Calculated properties

* Sr3Mg2Cu2As4 (P-3m1), point defect H_i: HSE06 transition level above valence band (0/-1) 0.02 eV, transition level below conduction band (0/-1) 0.98 eV
* sanbornite (barium disilicate), point defect F_O, 8d site (0.09, 0.04, 0.76): r²SCAN with HSE06 band edges transition level above valence band (+1/-1) 5.04 eV, transition level below conduction band (+1/-1) 1.56 eV
* zircon (ZrSiO4), F_O–La_Zr: HSE06 (remark: F_O–La_Zr(-2) has rearranged away from the named sites; the host may rearrange around F_O–La_Zr(-2)) transition level above valence band (0/-2) 5.70 eV, transition level below conduction band (0/-2) 0.75 eV
* MgHgO2 (C2/c), Hg vacancy: r²SCAN with HSE06 band edges (remark: The perfect crystal gains by a distortion that a defect or a carrier set off in another calculation, so it is probably unstable at 0 K, and these numbers are for the undistorted form) transition level above valence band (-1/-2) 1.60 eV, transition level below conduction band (-1/-2) 1.70 eV